Tb₄Si₂O₇S₃ (space group I4₁/amd) | r2SCAN meta-GGA | Tb 5d electron count per atom (filled states): 1.4 | centroid of the occupied Tb 5d PDOS (E_VBM = 0): -3.95 eV | Si 3p electron count per atom (filled states): 0.9 | centroid of the occupied Si 3p PDOS (E_VBM = 0): -6.29 eV | O 2p electron count per atom (filled states): 5.0 | centroid of the occupied O 2p PDOS (E_VBM = 0): -4.66 eV
Y₂Pt₈As (space group Amm2) | r2SCAN meta-GGA | As 4p electron count per atom (filled states): 3.5 | band center ε_4p − E_F of occupied As states: -5.28 eV
Rb₂SrPa₂O₇ (space group I4/mmm) | r2SCAN meta-GGA | Rb 4p electron count per atom (filled states): 5.9 | centroid of the occupied Rb 4p PDOS (E_VBM = 0): -9.83 eV | Pa 6d electron count per atom (filled states): 1.7 | centroid of the occupied Pa 6d PDOS (E_VBM = 0): -3.00 eV | Pa 5f electron count per atom (filled states): 1.5 | centroid of the occupied Pa 5f PDOS (E_VBM = 0): -1.67 eV
Ba₆Te₃Se₂S (space group C2/m) | r2SCAN+rVV10 | Ba 5p electron count per atom (filled states): 6.0 | centroid of the occupied Ba 5p PDOS (E_VBM = 0): -12.39 eV | Te 5s electron count per atom (filled states): 1.8 | centroid of the occupied Te 5s PDOS (E_VBM = 0): -9.15 eV | Te 5p electron count per atom (filled states): 5.4 | centroid of the occupied Te 5p PDOS (E_VBM = 0): -0.84 eV
Sr₂CaAu₂ (space group P4/mbm) | r2SCAN meta-GGA | Au 5d electron count per atom (filled states): 9.9 | band center ε_5d − E_F of occupied Au states: -4.71 eV
TiSn₂O₄ (space group P4₂/mbc) | r2SCAN meta-GGA | O 2p electron count per atom (filled states): 5.0 | centroid of the occupied O 2p PDOS (E_VBM = 0): -4.09 eV
TiNiGa (space group P6₃/mmc) | r2SCAN meta-GGA | Ti 3d electron count per atom (filled states): 2.9 | band center ε_3d − E_F of occupied Ti states: -1.98 eV | Ni 3d electron count per atom (filled states): 8.8 | band center ε_3d − E_F of occupied Ni states: -2.21 eV | Ga 4s electron count per atom (filled states): 1.2 | band center ε_4s − E_F of occupied Ga states: -7.17 eV
C₉H₁₀HoN₃O₉ (space group P1̄) | r2SCAN+rVV10 | N 2p electron count per atom (filled states): 3.3 | centroid of the occupied N 2p PDOS (E_VBM = 0): -4.77 eV | H 1s electron count per atom (filled states): 0.5 | centroid of the occupied H 1s PDOS (E_VBM = 0): -6.38 eV
Ta₃SnB₂ (space group P6₃/mmc) | r2SCAN meta-GGA | B 2p electron count per atom (filled states): 2.5 | band center ε_2p − E_F of occupied B states: -3.44 eV
C₁₃H₉CoN₅O₅ (space group C2/c) | r2SCAN+rVV10 | N 2p electron count per atom (filled states): 3.0 | centroid of the occupied N 2p PDOS (E_VBM = 0): -6.47 eV | H 1s electron count per atom (filled states): 0.7 | centroid of the occupied H 1s PDOS (E_VBM = 0): -7.44 eV
Ba₂Pd₃InSb₄ (space group P4̄m2) | r2SCAN+rVV10 | In 5p electron count per atom (filled states): 2.1 | Sb 5s electron count per atom (filled states): 1.7 | band center ε_5s − E_F of occupied Sb states: -9.62 eV | Sb 5p electron count per atom (filled states): 3.7 | band center ε_5p − E_F of occupied Sb states: -3.21 eV
Ag₆In₂Sn (space group P1̄) | r2SCAN meta-GGA | Sn 5s electron count per atom (filled states): 1.6 | band center ε_5s − E_F of occupied Sn states: -7.35 eV | Sn 5p electron count per atom (filled states): 3.0 | band center ε_5p − E_F of occupied Sn states: -3.53 eV